Computed values

- Zr$_3$VN$_4$ in #65: LDA net magnetization 0.10 μ_B/atom
- Li2MnTa3O8 in R3m: GGA-PBEsol net magnetization 0.31 μ_B/atom
- Cu2FeSnSe4 in Fmm2: GGA-PBEsol net magnetization 0.00 μ_B/atom
- Tl$_{10}$FeLa$_2$ in #139: GGA-PBE net magnetization 0.00 μ_B/atom
- AuCo in #166: GGA-PBE net magnetization 0.88 μ_B/atom
- FeCo3GeSi3 in R3: r²SCAN net magnetization 0.37 μ_B/atom
- ZrCrN2 in R-3m, at 6 GPa: r²SCAN net magnetization 0.50 μ_B/atom
- CoCu in R-3m: GGA-PBE net magnetization 0.79 μ_B/atom